Simulation summary

formula & space group & method & electronic density of states at the Fermi level N(E$_{F}$) [per eV per atom] \\
\hline
Sr2RhPt3Ge4 & P-4m2 & DFT-r2SCAN & 0.45 \\
Bi$_{2}$FeNb$_{4}$ & I4/mcm, tetragonal & DFT-r2SCAN & 0.42 \\
AuNbPd$_{14}$ & P4/mmm, tetragonal & DFT-r2SCAN & 0.85 \\
BaCuSn3 & I4mm & DFT-r2SCAN & 0.25 \\
Mg2Pd3Al5 & Cmc21 & DFT-r2SCAN & 0.30 \\
Ag$_{3}$In$_{4}$ & P$\bar{3}$, trigonal & DFT-r2SCAN & 0.30 \\
SiYZn & P6$_{3}$/mmc, hexagonal & DFT-r2SCAN & 0.39 \\
CaEu2SbO6 & P21/c & DFT-r2SCAN & 1.04 \\
CuGa$_{4}$ & Cmmm, orthorhombic & DFT-r2SCAN & 0.33 \\
CGa$_{6}$V$_{10}$ & P$\bar{3}$1m, trigonal & DFT-r2SCAN & 0.63 \\
CCr$_{2}$Pd & R3m, rhombohedral & DFT-r2SCAN & 0.57 \\
AgPt$_{6}$Sb & Fm$\bar{3}$m, cubic & DFT-r2SCAN & 0.64 \\
Co2PdNb4Se12 & C2/m & r2SCAN+rVV10 & 0.10 \\
AlY$_{3}$ & Pm$\bar{3}$m, cubic & DFT-r2SCAN & 0.79 \\
Pt$_{2}$Y$_{2}$Zn$_{15}$ & R$\bar{3}$m, rhombohedral & DFT-r2SCAN & 0.38 \\
Y10OsAl3 & P63/mmc & DFT-r2SCAN & 0.76 \\
Ba$_{2}$Ga$_{3}$PdPt$_{4}$ & P$\bar{4}$m2, tetragonal & DFT-r2SCAN & 0.42 \\
Hf$_{3}$Se$_{8}$V & R$\bar{3}$m, rhombohedral & r2SCAN+rVV10 & 0.26 \\
Cu$_{2}$La$_{6}$Mg & Immm, orthorhombic & DFT-r2SCAN & 1.07 \\
Ba2Mg2Ag & C2/c & DFT-r2SCAN & 0.87 \\
CsCl-type CoSc & - & DFT-r2SCAN & 0.29 \\
Ba$_{2}$GaNi$_{2}$ & C2/c, monoclinic & DFT-r2SCAN & 0.48 \\
Al$_{9}$SrY$_{2}$ & R$\bar{3}$m, rhombohedral & DFT-r2SCAN & 0.36 \\
Heusler AlMnPd$_{2}$ & - & DFT-r2SCAN & 0.41 \\